## BiO2 (bismuth dioxide) (C2/c, no. 15)
DFT-r2SCAN results
compression modulus: 82 GPa

## Cs2CdPbO4 (P-1, no. 2)
MACE-MPA-0 (machine-learned potential) results
compression modulus: 69 GPa

## ZrIrSb (P-62m, no. 189)
DFT-PBEsol results
compression modulus: 170 GPa

## La2NiSb (Pnma)
DFT-r2SCAN results
compression modulus: 56 GPa

## Mg2PbH6 (P-31m, no. 162)
DFT-PBEsol results
compression modulus: 42 GPa

## SrAg3 (P63/mmc, no. 194)
MACE-MPA-0 (machine-learned potential) results
compression modulus: 30 GPa

## Ca3PBrCl2 (P4/mmm, no. 123)
BLYP results
compression modulus: 36 GPa

## half-Heusler LuNiSb (F-43m, no. 216)
SevenNet-0 (machine-learned potential) results
compression modulus: 100 GPa

## ordered AlSe0.2S0.8 (Immm, no. 71), fixed Sc5SeS4 cell
DFT-r2SCAN results
compression modulus: 63 GPa

## Ir6Pt (C2/m, no. 12)
DFT-HSE06 results
compression modulus: 379 GPa

## BeNa2GeO4 (I-4, no. 82)
DFT-r2SCAN results
compression modulus: 91 GPa

## RbMnS2 (I-4m2, no. 119)
PET-OMat-S (machine-learned potential) results
remark: not the ground state
compression modulus: 30 GPa

## ordered Ba0.5Ca0.5F (R-3m, no. 166)
PET-MAD-S 1.6 (machine-learned potential) results
compression modulus: 41 GPa

## elpasolite Cs2KInF6 (Fm-3m, no. 225)
DFT-PBEsol results
compression modulus: 35 GPa

## Mg2AgAlS4 (Ama2)
PET-MAD-S 1.6 (machine-learned potential) results
compression modulus: 63 GPa

## ZrMnPd6 (P4/mmm)
PET-OMat-S (machine-learned potential) results
compression modulus: 145 GPa